Task: estimate the PET-OMAD-S (machine-learned potential) result for In3P2As (I-4m2).
Answer: minimum optical phonon frequency ω_min at the Γ point (imaginary modes negative) 55.35 cm^-1

Q: What does MACE-MPA-0 (machine-learned potential) give for N2VW (Imm2, #44)?
A: The minimum optical phonon frequency ω_min at the Γ point (imaginary modes negative) is 161.6 cm^-1.

Task: estimate the DFT (PBEsol) result for ordered BiSbS0.5Te2.5 (Cm, #8).
Answer: minimum optical phonon frequency ω_min at the Γ point (imaginary modes negative) 27.25 cm^-1

Task: estimate the SevenNet-l3i5 (machine-learned potential) result for InO3Sc (R3c, #161).
Answer: minimum optical phonon frequency ω_min at the Γ point (imaginary modes negative) 134.0 cm^-1

Q: What does DFT (PBEsol) give for Cl3KNa2 (Immm, #71)?
A: The minimum optical phonon frequency ω_min at the Γ point (imaginary modes negative) is 70.41 cm^-1.

Task: estimate the PET-OMat-S (machine-learned potential) result for ordered HgS0.4Se0.4Te0.2 (Imm2, #44).
Answer: minimum optical phonon frequency ω_min at the Γ point (imaginary modes negative) 13.33 cm^-1

Task: estimate the PBE+D3(BJ) result for InGaS2 (P3m1).
Answer: minimum optical phonon frequency ω_min at the Γ point (imaginary modes negative) 21.76 cm^-1

Task: estimate the DFT (PBE) result for Pb2S2SeSn (P3m1, #156).
Answer: minimum optical phonon frequency ω_min at the Γ point (imaginary modes negative) 10.88 cm^-1